DFT results

[r2SCAN+U fit to orders, Monte Carlo] SrLaMnRhO6 (R3), couplings: orders, transition: Curie, tesla: 5: Curie temperature from exchange parameters fitted to energies of magnetic configurations = 212 K
[r2SCAN+U fit to orders, Monte Carlo] Sr2Ni2O5 (Pbam): Curie temperature from exchange parameters fitted to energies of magnetic configurations = 463 K
[r2SCAN+rVV10 fit to orders, Monte Carlo] GdIBr (R3m): Curie temperature from exchange parameters fitted to energies of magnetic configurations = 324 K
[r2SCAN+rVV10 fit to orders, Monte Carlo] CrTeAt (I41md): Curie temperature from exchange parameters fitted to energies of magnetic configurations = 342 K